| compound | space group | system | functional | remark | result |
|---|---|---|---|---|---|
| LaFe2Ge2 | I4/mmm | uniaxial strain ε = -0.8% along [100] | DFT (r2SCAN) | - | mean density of states in a window of roughly ±0.2 eV centred on EF 0.712 states/eV per atom; E_strained − E_unstrained 0.602 meV atom⁻¹; uniaxial stress (tension positive) -1.336 GPa |
| gamma′-Ni4N | - | - | WC | - | mean density of states in a window of roughly ±0.2 eV centred on EF 1.661 states/eV per atom; electron spin polarization in an energy window around EF -43.70 %; maximum atom-resolved spin moment 0.645 Bohr magnetons |
| BaRhGeSi2 | I4mm | - | r2SCAN+SOC | - | mean density of states in a window of roughly ±0.2 eV centred on EF 0.392 states/eV per atom |
| YNiMnZn | R3m | - | DFT (LDA) | - | mean density of states in a window of roughly ±0.2 eV centred on EF 0.720 states/eV per atom; average band velocity magnitude at EF 2.784 10⁵ m/s; electron spin polarization in an energy window around EF -24.82 %; maximum atom-resolved spin moment 3.016 Bohr magnetons |
| Sc3Zn2Sn | P4/mmm | - | HSEsol | - | mean density of states in a window of roughly ±0.2 eV centred on EF 0.430 states/eV per atom |
| TaMoRuPt | Ama2 | - | rev-vdW-DF2 | - | mean density of states in a window of roughly ±0.2 eV centred on EF 0.938 states/eV per atom |
| Ga2AlNSb2 | P3m1 | - | hybrid DFT (HSE06) | - | mean density of states in a window of roughly ±0.2 eV centred on EF 0.114 states/eV per atom |
| NiPdZn5 | P4/mmm | - | hybrid DFT (HSE06) | - | mean density of states in a window of roughly ±0.2 eV centred on EF 0.320 states/eV per atom |
| Au3CuAg2 | C2/m | uniaxial strain ε = -1.5% along [010] | DFT (r2SCAN) | - | mean density of states in a window of roughly ±0.2 eV centred on EF 0.247 states/eV per atom; E_strained − E_unstrained 0.124 meV atom⁻¹; uniaxial stress (tension positive) -0.163 GPa |
| Ti3Co2Ga | P4/mmm | - | DFT (PBEsol) | - | mean density of states in a window of roughly ±0.2 eV centred on EF 1.034 states/eV per atom; G_VRH 51.30 GPa; Young's modulus (Voigt–Reuss–Hill average) 139.1 GPa; elastic stiffness c11 207.8 GPa; elastic stiffness c12 149.5 GPa; elastic stiffness c13 123.4 GPa |
| SnPo | F-43m | - | hybrid DFT (HSE06) | - | mean density of states in a window of roughly ±0.2 eV centred on EF 0.171 states/eV per atom; average band velocity magnitude at EF 3.698 10⁵ m/s |
| Ti2NiAl3 | R-3m | - | PBEsol+SOC | - | mean density of states in a window of roughly ±0.2 eV centred on EF 1.091 states/eV per atom |
| Nb3P2 | P4/mbm | - | hybrid DFT (HSE06) | - | mean density of states in a window of roughly ±0.2 eV centred on EF 0.512 states/eV per atom |
| HfSnTe4 | C2/m | - | rVV10 | doubtful | mean density of states in a window of roughly ±0.2 eV centred on EF 0.561 states/eV per atom |
| BaLaSi2Ge2 | P-3m1 | - | DFT (PBEsol) | - | mean density of states in a window of roughly ±0.2 eV centred on EF 0.481 states/eV per atom; Drude ħω_p (rms average over x, y and z) 4.720 eV; unscreened plasma energy in the basal plane 5.309 eV; Drude plasma frequency for light polarized along c 3.235 eV; direction-averaged ρλ 15.07 10⁻¹⁶ Ω m²; basal-plane resistivity scaling figure of merit (ρ0λ) 12.42 10⁻¹⁶ Ω m² |
| Sc2SiTe | R3m | - | MS0 | - | mean density of states in a window of roughly ±0.2 eV centred on EF 0.199 states/eV per atom; average band velocity magnitude at EF 4.355 10⁵ m/s |